According to r2SCAN+rVV10, hydroxylated monoclinic HfO2(-111) with 2.3 terminal OH, 2.3 bridging OH and 2.3 H2O per nm², with TaCl5 adsorbed (coverage 0.76 per nm², intact) (remark: a bond of the surface opens) has a net Bader charge on the adsorbate of -0.32 e and a vacuum level shift on adsorption of 0.62 eV.
According to rev-vdW-DF2, adsorbed CH3N(CH)CH on Al/Ir-terminated IrAl(110) has a net Bader charge on the adsorbate of -0.17 e, a work function change on adsorption (one adsorbate per 1.02 nm²) of -1.32 eV and a highest harmonic wavenumber of the adsorbate of 3060 cm-1.
According to rev-vdW-DF2, CH2NH2 adsorbed on N/Ti-terminated TiN(100) has a net Bader charge on the adsorbate of -0.48 e, a work function change on adsorption (one adsorbate per 1.07 nm²) of -0.16 eV and a highest harmonic wavenumber of the adsorbate of 3419 cm-1.
At the rev-vdW-DF2 level, CH2CH adspecies on the Si-terminated (011) surface of PtSi (cell axes b < a < c) shows a net Bader charge on the adsorbate of -0.66 e, a work function change on adsorption (one adsorbate per 1.58 nm²) of -0.22 eV and a highest harmonic wavenumber of the adsorbate of 3103 cm-1.
At the rev-vdW-DF2 level, CH3C(CH)CH2 adsorbed on the nitrogen-terminated (10-11) face of epsilon-phase TaN shows a net Bader charge on the adsorbate of -1.38 e, a work function change on adsorption (one adsorbate per 1.12 nm²) of -0.02 eV and a highest harmonic wavenumber of the adsorbate of 3048 cm-1.
According to r2SCAN+rVV10, clean p(2×2) Si(100) with tilted (buckled) surface dimers and adsorbed SiH3Cl (coverage 0.85 per nm², intact) (remark: at best metastable, as a reacted form is lower in r2SCAN+rVV10) has a net Bader charge on the adsorbate of 0.01 e and a vacuum level shift on adsorption of -0.53 eV.
According to r2SCAN+rVV10, EtCOOH adsorbed on bare CoSi2(111), ending in a Si-Co-Si trilayer (coverage 0.91 per nm², intact) (remark: at best metastable, as a reacted form is lower in r2SCAN+rVV10) has a net Bader charge on the adsorbate of -0.17 e and a work function change on adsorption of -1.32 eV.
According to rev-vdW-DF2, CHCHC on Si-terminated Mo3Si(110) has a net Bader charge on the adsorbate of -1.98 e, a work function change on adsorption (one adsorbate per 1.35 nm²) of -0.13 eV and a highest harmonic wavenumber of the adsorbate of 3057 cm-1.
At the r2SCAN+rVV10 level, CF3COOH adsorbed on bare NiSi(010), in the setting Pnma, whose b is the shortest axis (coverage 0.89 per nm², intact) (remark: the thin slab distorts; the surface is metastable, as it has a lower form; at best metastable, as a reacted form is lower in r2SCAN+rVV10) shows a net Bader charge on the adsorbate of -1.52 e and a work function change on adsorption of 0.13 eV.
According to r2SCAN+rVV10, (dimethylamino)trimethylsilane adsorbed on clean Ru(0001) (coverage 0.99 per nm², intact) has a net Bader charge on the adsorbate of 0.03 e and a work function change on adsorption of -1.62 eV.
According to r2SCAN+rVV10, Ti(OiPr)4 adsorbed on bare Mo(110) (coverage 0.65 per nm², intact) has a net Bader charge on the adsorbate of -0.69 e and a work function change on adsorption of -1.64 eV.
According to rev-vdW-DF2, adsorbed SiOC(CH3)(CHC(CH3)(O)) on Rh(211) has a net Bader charge on the adsorbate of 0.30 e, a work function change on adsorption (one adsorbate per 1.07 nm²) of -0.39 eV and a highest harmonic wavenumber of the adsorbate of 3051 cm-1.